{"formula": "lanthanum aluminum selenide (LaAlSe₂)", "sg": "Cm", "xc": "DFT-r2SCAN", "median energy of the optical transitions [eV]": 3.307}
{"formula": "cesium palladium cadmium bromide (Cs₂PdCdBr₆)", "sg": "I4/mmm", "xc": "DFT (LDA)", "median energy of the optical transitions [eV]": 3.797}